Calculated properties

Calculations on Mg substituting for Ga paired with S substituting for As (MgGa–SAs) in zinc blende GaAs (q = 0) with r²SCAN (remark: such values missed their lab check, which had only other elements; one k-point can split like atoms by about 0.3 eV) yield an initial-state Ga 2p binding-energy shift from the perfect crystal (mean over 3 atoms 3.0 Å from the defect's centre) of 0.47 eV and an initial-state Ga 2p binding-energy shift from the perfect crystal (mean over 2 atoms 4.3 Å from the defect's centre) of -0.11 eV.